Relaxed structures from a DFT study of interstitial Zn at the Sb core of the 30° Shockley partial in AlSb (F-43m)

They can include metastable forms and reference structures, such as a clean host or a free molecule. Learned potentials proposed many of the starting structures, and made any amorphous part.

The defect in the dipole's cell (Al288Sb288Zn, charge +1), relaxed in r2SCAN:
577
Lattice="23.3494 -21.4254 1.0394 22.1577 21.4254 -0.9375 0 0 17.4789" pbc="T T T"
Sb 13.61 10.247 -0.402
Al 16.152 11.129 -0.266
Al 31.297 11.157 -0.328
Sb 18.727 6.683 -0.214
Sb 26.313 6.674 -0.18
Al 21.258 7.565 -0.178
Al 28.828 7.563 -0.238
Sb 21.231 10.241 -0.194
Sb 28.794 10.237 -0.242
Al 23.757 11.127 -0.189
Sb 16.181 13.811 -0.237
Sb 23.763 13.806 -0.15
Al 18.72 14.696 -0.162
Al 26.283 14.697 -0.182
Al 18.797 4.009 -0.139
Al 26.39 4.001 -0.119
Sb 18.789 17.374 -0.067
Sb 26.322 17.377 -0.099
Al 24.01 0.438 0.036
Al 21.326 18.281 -0.043
Sb 13.98 -0.459 0.135
Al 16.49 0.459 0.076
Al 14.111 -3.145 0.292
Al 29.273 -3.119 0.252
Sb 31.912 -7.562 0.419
Sb 34.463 -3.913 0.415
Al 11.65 -6.76 0.528
Al 34.443 -6.618 0.521
Sb 11.627 -4.086 0.53
Sb 9.127 -7.607 0.646
Al 6.68 -3.147 0.772
Zn 10.704 -0.763 0.824
Al 37.021 -3.071 0.907
Sb 6.831 -0.457 0.918
Al 4.343 0.472 1.03
Sb 44.886 -0.463 1.164
Al 42.39 0.449 1.234
Sb 4.614 3.139 1.312
Sb 37.192 -0.412 1.374
Al 7.172 4.025 1.378
Sb 7.237 6.701 1.484
Al 37.578 4.077 1.615
Sb 37.622 6.738 1.658
Al 9.79 7.548 1.693
Sb 12.414 3.073 1.83
Sb 35.072 3.254 1.811
Al 32.587 7.622 1.805
Sb 32.568 10.283 1.83
Al 12.343 11.17 1.758
Sb 14.904 6.674 1.869
Sb 30.095 6.68 1.938
Sb 17.427 10.243 1.932
Al 14.959 3.994 1.956
Al 30.162 4.004 2.005
Sb 22.528 6.675 2.014
Al 17.442 7.564 1.958
Al 25.049 7.56 2.005
Sb 25.014 10.234 1.993
Al 19.961 11.128 1.987
Al 27.533 11.119 1.952
Sb 19.978 13.808 2.026
Sb 27.523 13.792 1.991
Al 22.506 14.7 2.043
Sb 32.742 -0.457 2.118
Sb 20.08 3.116 2.065
Sb 27.656 3.108 2.069
Al 22.602 4.001 2.079
Sb 22.563 17.378 2.135
Al 25.088 18.288 2.11
Sb 25.307 -0.457 2.216
Al 20.248 0.447 2.227
Al 27.818 0.436 2.18
Sb 17.743 -0.453 2.27
Sb 20.398 -18.297 2.394
Al 22.917 -17.388 2.353
Sb 22.992 -14.714 2.44
Al 25.519 -13.819 2.448
Al 22.994 -6.687 2.447
Sb 22.933 -4.013 2.372
Al 17.875 -3.126 2.395
Al 25.455 -3.128 2.378
Al 12.77 0.469 2.384
Al 17.973 -13.805 2.505
Sb 17.98 -11.135 2.532
Sb 25.547 -11.143 2.48
Al 28.08 -10.259 2.527
Al 20.496 -10.248 2.482
Sb 20.474 -7.574 2.463
Sb 28.073 -7.582 2.498
Al 15.423 -6.704 2.541
Sb 15.37 -4.028 2.478
Sb 30.565 -4.014 2.478
Al 33.09 -3.08 2.531
Al 30.606 -6.69 2.579
Al 35.052 0.715 2.624
Sb 33.166 -11.18 2.684
Al 12.935 -10.283 2.66
Sb 12.92 -7.617 2.69
Sb 35.714 -7.558 2.738
Al 10.39 -3.25 2.798
Al 7.876 -6.747 2.856
Sb 7.878 -4.081 2.935
Al 38.262 -6.704 2.976
Sb 38.322 -4.023 3.069
Al 8.057 0.491 3.134
Al 40.882 -3.147 3.163
Sb 3.099 -0.452 3.209
Al 0.598 0.459 3.281
Sb 10.463 -0.615 3.37
Sb 41.146 -0.477 3.399
Al 38.648 0.396 3.512
Sb 8.457 3.121 3.571
Sb 38.801 3.096 3.751
Al 11.049 3.916 3.945
Sb 11.065 6.618 3.914
Al 36.367 7.613 3.858
Al 33.87 4.179 4.005
Sb 33.83 6.818 3.997
Al 13.602 7.55 4.028
Sb 13.608 10.246 3.968
Al 31.308 11.131 4.04
Al 28.833 7.565 4.128
Sb 28.796 10.236 4.126
Al 16.148 11.133 4.105
Sb 16.171 13.819 4.136
Sb 16.268 3.107 4.176
Sb 31.428 3.105 4.177
Al 18.797 4.006 4.232
Al 26.389 3.998 4.248
Sb 18.726 6.679 4.156
Sb 26.319 6.672 4.187
Al 21.256 7.563 4.192
Sb 21.229 10.238 4.174
Al 23.755 11.126 4.181
Sb 23.761 13.804 4.218
Al 18.71 14.698 4.212
Al 26.281 14.696 4.19
Al 31.524 0.408 4.328
Sb 23.878 3.109 4.272
Sb 18.77 17.377 4.314
Sb 26.321 17.375 4.274
Al 21.306 18.283 4.331
Sb 21.54 -0.452 4.407
Sb 29.024 -0.462 4.409
Al 24.044 0.438 4.391
Sb 24.162 -18.289 4.532
Al 26.699 -17.383 4.543
Al 21.664 -3.124 4.546
Al 16.512 0.448 4.462
Al 19.142 -17.399 4.593
Sb 26.779 -14.707 4.635
Al 21.732 -13.821 4.632
Sb 24.262 -7.579 4.64
Al 19.212 -6.692 4.649
Sb 19.153 -4.019 4.576
Sb 26.733 -4.022 4.586
Al 29.259 -3.124 4.629
Sb 14.023 -0.481 4.575
Sb 19.215 -14.721 4.673
Al 29.319 -13.822 4.704
Sb 21.753 -11.144 4.664
Sb 29.358 -11.139 4.725
Al 16.721 -10.256 4.726
Al 24.277 -10.254 4.661
Sb 16.7 -7.586 4.711
Al 26.79 -6.696 4.668
Al 14.124 -3.163 4.679
Sb 14.213 -11.156 4.819
Al 31.899 -10.254 4.845
Sb 31.915 -7.559 4.788
Sb 34.48 -3.911 4.779
Al 11.664 -6.785 4.91
Al 34.449 -6.616 4.888
Sb 11.655 -4.125 4.946
Sb 9.138 -7.629 5.017
Al 6.678 -3.142 5.153
Al 35.108 0.715 5.239
Al 37.06 -3.104 5.256
Sb 6.833 -0.455 5.311
Al 4.346 0.472 5.414
Sb 44.825 -0.459 5.548
Al 42.323 0.449 5.634
Sb 37.423 -0.478 5.72
Sb 4.612 3.141 5.685
Al 7.17 4.022 5.756
Al 37.603 4.078 5.95
Sb 7.236 6.7 5.858
Sb 37.63 6.738 6.022
Sb 35.114 3.23 6.136
Al 9.788 7.551 6.062
Al 12.341 11.172 6.127
Sb 12.395 3.033 6.197
Sb 14.896 6.656 6.236
Al 32.581 7.623 6.211
Sb 32.568 10.279 6.217
Al 14.942 3.97 6.322
Al 30.151 4.006 6.343
Sb 30.089 6.68 6.308
Al 17.435 7.554 6.325
Sb 17.423 10.235 6.298
Al 27.531 11.11 6.321
Sb 20.091 3.117 6.432
Sb 27.647 3.107 6.439
Al 22.61 4.003 6.448
Sb 22.531 6.675 6.382
Al 25.052 7.557 6.371
Sb 25.012 10.23 6.361
Al 19.957 11.121 6.356
Sb 19.975 13.799 6.392
Sb 27.516 13.78 6.36
Al 22.502 14.694 6.41
Sb 32.957 -0.396 6.475
Sb 22.554 17.372 6.498
Al 25.073 18.285 6.474
Sb 17.816 -0.461 6.619
Sb 25.279 -0.462 6.605
Al 27.777 0.434 6.58
Al 20.301 0.451 6.587
Al 22.904 -17.386 6.726
Sb 22.93 -4.016 6.746
Sb 20.381 -18.296 6.768
Sb 22.985 -14.71 6.811
Al 25.513 -13.813 6.82
Sb 20.474 -7.576 6.837
Al 22.993 -6.689 6.819
Sb 15.406 -4.052 6.844
Sb 30.589 -3.99 6.843
Al 17.902 -3.134 6.762
Al 25.45 -3.131 6.751
Al 12.675 0.406 6.752
Al 17.979 -13.804 6.871
Sb 17.982 -11.135 6.904
Sb 25.547 -11.136 6.85
Al 28.081 -10.25 6.9
Al 20.497 -10.248 6.854
Sb 28.081 -7.57 6.868
Al 15.442 -6.725 6.908
Al 30.617 -6.673 6.947
Al 33.121 -3.046 6.889
Al 12.949 -10.33 7.025
Sb 12.955 -7.681 7.038
Sb 33.164 -11.179 7.054
Sb 35.709 -7.556 7.11
Al 7.87 -6.767 7.219
Al 10.386 -3.303 7.18
Sb 7.865 -4.106 7.306
Al 38.254 -6.7 7.357
Sb 38.301 -4.018 7.466
Al 40.858 -3.135 7.545
Sb 3.065 -0.455 7.561
Al 0.583 0.466 7.631
Al 7.992 0.483 7.56
Sb 10.37 -0.676 7.766
Sb 41.048 -0.457 7.814
Sb 8.457 3.112 7.948
Al 38.542 0.474 7.967
Sb 38.779 3.149 8.138
Al 36.37 7.591 8.233
Al 11.055 3.919 8.307
Sb 11.064 6.62 8.279
Sb 13.609 10.246 8.335
Al 33.867 4.052 8.351
Sb 33.854 6.721 8.358
Al 13.602 7.551 8.392
Al 31.296 11.137 8.41
Sb 16.28 3.111 8.535
Sb 31.391 3.13 8.537
Sb 18.73 6.684 8.523
Al 28.828 7.554 8.502
Sb 21.228 10.239 8.544
Sb 28.792 10.226 8.496
Al 16.15 11.127 8.472
Al 23.753 11.123 8.55
Sb 16.177 13.81 8.501
Al 31.605 0.468 8.618
Sb 23.878 3.109 8.646
Al 18.805 4.011 8.595
Al 26.391 3.999 8.621
Sb 26.313 6.671 8.559
Al 21.26 7.564 8.56
Sb 23.753 13.8 8.588
Al 18.714 14.694 8.577
Al 26.272 14.689 8.556
Sb 26.297 17.366 8.639
Sb 29.097 -0.452 8.747
Sb 18.778 17.372 8.672
Al 21.312 18.28 8.698
Sb 14.123 -0.495 8.836
Sb 21.527 -0.453 8.8
Al 24.028 0.437 8.78
Al 16.579 0.456 8.78
Sb 24.159 -18.285 8.9
Al 26.695 -17.377 8.912
Al 21.664 -3.125 8.922
Al 19.138 -17.391 8.971
Sb 19.21 -14.713 9.048
Sb 26.777 -14.703 9.003
Al 21.729 -13.817 9.005
Sb 21.753 -11.141 9.037
Al 24.278 -10.25 9.033
Sb 24.265 -7.574 9.011
Al 19.21 -6.696 9.025
Al 26.794 -6.69 9.038
Sb 19.155 -4.022 8.957
Sb 26.742 -4.014 8.955
Al 14.149 -3.176 9.027
Al 29.271 -3.119 8.993
Al 29.319 -13.825 9.077
Sb 29.357 -11.142 9.097
Al 16.717 -10.266 9.101
Sb 16.699 -7.595 9.092
Sb 14.209 -11.173 9.205
Al 31.897 -10.254 9.214
Sb 31.91 -7.559 9.159
Al 11.69 -6.88 9.242
Sb 11.719 -4.249 9.24
Sb 34.462 -3.912 9.154
Al 34.442 -6.616 9.261
Sb 9.137 -7.632 9.381
Al 6.645 -3.151 9.507
Al 37.021 -3.07 9.647
Sb 6.69 -0.458 9.674
Al 4.239 0.49 9.784
Sb 44.855 -0.463 9.908
Al 42.367 0.452 9.976
Sb 37.194 -0.41 10.113
Sb 4.603 3.146 10.056
Al 7.176 4.009 10.131
Sb 7.236 6.69 10.231
Al 37.578 4.077 10.362
Sb 37.622 6.738 10.412
Al 9.788 7.549 10.43
Sb 12.444 3.074 10.545
Al 32.587 7.615 10.546
Al 12.342 11.17 10.495
Sb 35.072 3.254 10.553
Sb 14.912 6.682 10.601
Sb 32.57 10.274 10.571
Sb 10.434 -0.676 10.72
Al 14.973 4.005 10.682
Al 30.161 4.001 10.746
Sb 30.094 6.677 10.679
Al 17.448 7.569 10.694
Al 25.05 7.559 10.744
Sb 17.428 10.247 10.67
Sb 25.013 10.232 10.731
Al 19.961 11.129 10.727
Al 27.532 11.115 10.688
Sb 27.522 13.787 10.722
Sb 20.084 3.117 10.802
Sb 27.655 3.107 10.811
Al 22.605 4.002 10.818
Sb 22.529 6.675 10.752
Sb 19.974 13.807 10.765
Al 22.501 14.697 10.782
Al 25.07 18.282 10.846
Sb 32.742 -0.456 10.859
Al 12.824 0.445 10.944
Al 27.817 0.435 10.926
Sb 22.549 17.374 10.874
Sb 17.77 -0.454 11.005
Sb 25.307 -0.457 10.969
Al 20.266 0.45 10.972
Sb 20.388 -18.295 11.135
Al 22.906 -17.383 11.095
Sb 22.934 -4.013 11.12
Al 17.893 -3.127 11.135
Al 25.456 -3.128 11.122
Sb 22.986 -14.709 11.181
Al 17.973 -13.805 11.249
Al 25.513 -13.815 11.191
Sb 25.544 -11.139 11.221
Al 20.496 -10.248 11.227
Sb 20.475 -7.575 11.212
Sb 28.072 -7.579 11.239
Al 22.995 -6.687 11.191
Sb 15.396 -4.044 11.219
Sb 30.565 -4.013 11.219
Sb 17.98 -11.135 11.28
Al 28.077 -10.256 11.27
Al 15.433 -6.718 11.281
Al 30.606 -6.689 11.32
Al 10.403 -3.292 11.343
Al 33.09 -3.08 11.272
Sb 33.164 -11.18 11.423
Al 12.945 -10.316 11.409
Sb 12.942 -7.661 11.433
Al 35.054 0.715 11.365
Sb 35.713 -7.558 11.477
Al 7.875 -6.754 11.579
Sb 7.885 -4.089 11.643
Al 38.261 -6.704 11.716
Al 8.154 0.449 11.743
Sb 38.32 -4.024 11.81
Al 40.88 -3.147 11.906
Sb 3.034 -0.459 11.954
Al 0.552 0.465 12.028
Sb 41.142 -0.477 12.148
Al 38.645 0.395 12.258
Sb 8.505 3.077 12.297
Sb 38.8 3.094 12.497
Sb 11.074 6.622 12.644
Al 36.365 7.621 12.613
Al 11.082 3.921 12.659
Al 33.87 4.181 12.748
Sb 33.829 6.82 12.741
Sb 13.611 10.251 12.705
Al 13.61 7.557 12.761
Al 16.151 11.137 12.844
Al 31.308 11.136 12.775
Sb 16.269 3.118 12.906
Sb 31.428 3.106 12.919
Sb 18.729 6.682 12.894
Sb 26.318 6.672 12.927
Al 21.258 7.564 12.93
Al 28.832 7.567 12.868
Sb 21.231 10.24 12.913
Sb 28.796 10.238 12.864
Al 23.756 11.127 12.919
Sb 16.172 13.822 12.876
Al 26.284 14.696 12.921
Sb 23.874 3.11 13.014
Al 18.8 4.008 12.967
Al 26.387 3.998 12.989
Sb 23.763 13.804 12.955
Al 18.712 14.699 12.953
Sb 26.328 17.375 12.999
Al 24.033 0.439 13.141
Al 31.526 0.41 13.07
Al 16.47 0.454 13.15
Sb 18.772 17.377 13.056
Al 21.308 18.282 13.075
Sb 13.973 -0.477 13.199
Sb 29.026 -0.461 13.152
Sb 21.524 -0.45 13.168
Sb 24.154 -18.286 13.272
Al 19.139 -17.398 13.337
Al 26.692 -17.378 13.284
Sb 19.148 -4.013 13.329
Sb 26.734 -4.021 13.329
Al 21.66 -3.122 13.293
Sb 19.214 -14.72 13.418
Sb 26.776 -14.704 13.376
Al 21.73 -13.82 13.376
Al 29.319 -13.824 13.444
Sb 21.753 -11.144 13.408
Al 24.276 -10.253 13.404
Sb 24.262 -7.578 13.384
Al 19.208 -6.687 13.396
Al 26.79 -6.695 13.411
Al 14.116 -3.15 13.385
Al 29.26 -3.124 13.371
Sb 29.358 -11.141 13.465
Al 16.718 -10.25 13.474
Sb 16.694 -7.58 13.465
Sb 31.916 -7.56 13.528
Sb 34.48 -3.912 13.519
Sb 14.209 -11.145 13.587
Al 31.9 -10.256 13.585
Al 11.649 -6.748 13.593
Al 34.449 -6.618 13.628
Sb 11.63 -4.076 13.567
Sb 9.135 -7.623 13.745
Al 6.686 -3.145 13.862
Sb 6.867 -0.455 13.945
Al 37.06 -3.105 13.998
Al 35.109 0.715 13.981
Al 4.369 0.47 14.09
Sb 44.822 -0.461 14.308
Al 42.321 0.448 14.386
Sb 4.626 3.134 14.411
Sb 37.422 -0.48 14.465
Al 7.192 3.999 14.472
Sb 7.245 6.682 14.586
Al 37.602 4.08 14.695
Sb 37.631 6.74 14.77
Al 9.794 7.543 14.796
Sb 12.428 3.088 14.925
Sb 35.114 3.231 14.878
Al 12.342 11.17 14.866
Sb 14.909 6.683 14.974
Sb 30.09 6.688 15.049
Al 32.581 7.636 14.951
Sb 17.43 10.246 15.038
Sb 32.565 10.296 14.958
Al 14.966 4.005 15.057
Al 30.151 4.012 15.083
Sb 22.528 6.674 15.122
Al 17.447 7.568 15.064
Al 25.05 7.557 15.111
Sb 25.013 10.231 15.101
Al 19.965 11.128 15.095
Al 27.531 11.114 15.06
Sb 19.984 13.806 15.132
Sb 27.517 13.785 15.095
Al 22.512 14.7 15.149
Sb 32.959 -0.396 15.216
Sb 20.079 3.117 15.174
Sb 27.648 3.11 15.179
Al 22.603 4 15.189
Sb 22.573 17.377 15.237
Al 25.099 18.289 15.208
Sb 25.277 -0.46 15.348
Al 20.236 0.447 15.33
Al 27.776 0.437 15.321
Sb 17.722 -0.447 15.361
Al 12.758 0.467 15.368
Sb 20.381 -18.298 15.51
Al 22.904 -17.387 15.469
Sb 22.928 -4.015 15.49
Al 17.872 -3.12 15.501
Al 25.448 -3.13 15.494
Sb 22.987 -14.712 15.553
Al 17.979 -13.801 15.614
Al 25.514 -13.814 15.562
Sb 17.981 -11.132 15.648
Sb 25.549 -11.137 15.591
Al 20.497 -10.246 15.596
Al 28.082 -10.25 15.638
Sb 20.472 -7.573 15.581
Sb 28.083 -7.57 15.607
Al 15.418 -6.698 15.649
Al 22.992 -6.688 15.561
Sb 15.366 -4.023 15.581
Sb 30.591 -3.991 15.583
Al 33.122 -3.046 15.629
Al 30.619 -6.674 15.687
Sb 33.167 -11.185 15.793
Al 12.928 -10.261 15.772
Sb 12.906 -7.588 15.783
Al 10.376 -3.292 15.799
Sb 10.381 -0.635 15.797
Sb 35.71 -7.558 15.85
Al 7.869 -6.759 15.949
Sb 7.864 -4.096 16.027
Al 38.256 -6.701 16.098
Sb 38.303 -4.019 16.207
Al 8.02 0.495 16.195
Al 40.861 -3.137 16.287
Sb 3.135 -0.453 16.284
Al 0.632 0.458 16.368
Sb 41.05 -0.459 16.563
Al 38.544 0.471 16.711
Sb 8.468 3.11 16.68
Sb 38.783 3.145 16.877
Al 11.061 3.916 17.041
Sb 11.067 6.618 17.021
Al 36.363 7.613 16.968
Al 33.867 4.057 17.09
Sb 33.854 6.729 17.097
Al 13.606 7.552 17.135
Sb 16.266 3.118 17.282
Sb 31.392 3.133 17.276
Al 31.607 0.47 17.357
Sb 23.875 3.109 17.386
Sb 21.501 -0.452 17.53
Sb 29.1 -0.452 17.484
Sb 24.172 -18.29 17.634
Al 26.709 -17.386 17.643
Al 19.141 -17.393 17.712
Sb 26.784 -14.71 17.739
Al 21.732 -13.819 17.745
Sb 24.268 -7.575 17.75
Sb 19.135 -4.013 17.691
Sb 26.744 -4.014 17.693
Al 21.65 -3.123 17.66
Sb 19.214 -14.715 17.787
Al 29.325 -13.829 17.803
Sb 21.756 -11.142 17.775
Sb 29.36 -11.146 17.831
Al 16.71 -10.253 17.839
Al 24.28 -10.251 17.772
Sb 16.684 -7.58 17.826
Al 19.199 -6.688 17.761
Al 26.796 -6.69 17.777
Sb 14.196 -11.143 17.936
Al 31.899 -10.257 17.952
